Calculations on CaGe [Cmcm] with MACE-MPA-0 (machine-learned potential) yield a cell volume per atom of 25 Å³ per atom. Calculations on GaZnAsS [R3m] ((0001) plane strained biaxially by +2.25%) with MACE-MPA-0 (machine-learned potential) yield a cell volume per atom of 23 Å³ per atom. Calculations on In2Ni3Ge [P6/mmm] ((11-20) plane strained biaxially by -1.6%) with HSE06 (remark: without LO-TO splitting) yield a maximum zone-center phonon frequency (no LO-TO splitting) of 313 cm^-1. Calculations on TaTlSr2O6 [Fm-3m] with r²SCAN yield a lowest zone-center optical phonon frequency (negative if imaginary) of -191.6 cm^-1, an ε∞ (isotropic average) of 4.472, a mean long-wavelength refractive index of 2.115 and an optical anisotropy Δn (ne − no) of 0.000. With LDA, we obtain for CaAu2AgZn2 [P-3m1] a cell volume per atom of 18 Å³ per atom. With PET-OMat-S (machine-learned potential), we obtain for NiMoGe2 [P4mm] a cell volume per atom of 16 Å³ per atom. With rev-vdW-DF2, we obtain for LaAu2Cd [Fm-3m] an average DOS within approximately ±0.2 eV of the Fermi level of 0.763 states/eV per atom and an average Fermi velocity of 5.608 10⁵ m/s. Calculations on AlMn4C [I422] with SevenNet-l3i5 (machine-learned potential) yield a B0 of 139 GPa. With PBEsol, we obtain for Na2Pb2S3 [C2/m] (-0.75% uniaxial strain along [001]) a lowest zone-center optical phonon frequency (negative if imaginary) of 44.62 cm^-1, an ε∞ (isotropic average) of 6.788 and a mean long-wavelength refractive index of 2.605. Calculations on SrZrCo2 [P4/mmm] (on the lattice of CaZrCo2) with PBEsol+SOC yield an average DOS within approximately ±0.2 eV of the Fermi level of 0.755 states/eV per atom, a largest single-site spin moment (m_max) of 0.368 μB and a highest atom-resolved orbital moment mL in absolute value of 0.024 μB. Calculations on 2H-SiC [P63mc] (+3% shear strain between [1-100] and [11-20]) with r²SCAN yield an average nearest-neighbour interatomic distance of 1.873 Å, a shortest bond length from Si to its first coordination sphere of 1.873 Å and a longest Si bond length in the first coordination shell of 1.897 Å. Calculations on SrLaAgIn [F-43m] with PBEsol yield an elastic stiffness coefficient c44 of 27.21 GPa, an isotropically averaged Drude plasma energy of 3.945 eV, a Poisson's ratio νH in the Hill approximation of 0.322, a longitudinal wave speed cL in a polycrystal of 3.259 km/s, an aggregate shear-wave velocity VS of 1.668 km/s and a Debye temperature from elastic constants of 181.0 K.